DFT results

HgCdZnO3 in C2/m, #12 by HSE06 (remark: doubtful: the cell and its end members may not have kept one structure) -> excess enthalpy over a mechanical mixture of R-3m Cd2HgO3 and R-3m Zn2HgO3 32.14 meV per atom